Calculated properties

According to rev-vdW-DF2, the reaction AlH2(N(CH3)2)* → AlH2* + N(CH3)2* on Al/Co-terminated CoAl(110) has a transition-state Al–N bond length for the bond being broken of 2.40 Å, a magnitude of the imaginary frequency at the transition state in the rigid-slab approximation of 151 cm⁻¹, a q_ads(TS), net Bader charge of 0.03 e and a change in forward activation energy on including zero-point energy of -0.01 eV.

According to RPBE//rev-vdW-DF2, the reaction MoH2(cyclo[CCHCHCHCH])(Cp)* → MoH2(Cp)* + cyclo[CCHCHCHCH]* on Mo(321) has an activation energy from the adsorbed reactant of 0.30 eV.

At the r²SCAN level, a Zn atom (bonded to 4 O; 3.02 Å from the defect) at an O vacancy (charge 0; the missing O was bonded to 2 In and 2 Zn; nearest metals Zn at 1.7 Å, In at 2.2 Å, In at 2.6 Å, Zn at 3.0 Å and Ga at 3.1 Å) in amorphous indium gallium zinc oxide with an atomic ratio of In:Ga:Zn = 1:1:2 (remark: not checked against measurements; a learned potential made the glass; with the core hole its sign may differ) shows an initial-state Zn 1s binding energy relative to the average for zinc in the defect-free film of 0.21 eV and an initial-state Zn 1s core-level shift (CLS) from the same atom's binding energy in the pristine structure of 0.02 eV.

According to HSE, a carbon dopant on a boron site (C_B) in BN [F4̄3m, cubic] (charge state q = 0, spin S = 1/2) has an on-site spring constant k_min of carbon in the most compliant direction of 20.1 eV/Å², an on-site IFC of C (intermediate axis) of 47.7 eV/Å² and a largest eigenvalue of the on-site force-constant matrix of C of 47.7 eV/Å².